{"formula": "a-Ti0.50Si0.50/Si (contact sample 23, dopant: B_Si, plane 2, site 1, NN: 4 Si)", "xc": "r2SCAN (VASP, unrelaxed, k points: 2)", "segregation energy relative to the bulk [eV]": -0.53, "electron Schottky barrier shift ΔφBn [eV]": 0.270}
{"formula": "substitutional P dopant on the Si site with 7 Ti and 2 Si neighbours (site 3) in an amorphous Ti0.50(Si,Ge)0.50 contact layer on Si0.5Ge0.5 (sample 2)", "xc": "HSE06 + SOC", "segregation energy relative to the bulk [eV]": -1.24, "electron Schottky barrier shift ΔφBn [eV]": 0.059}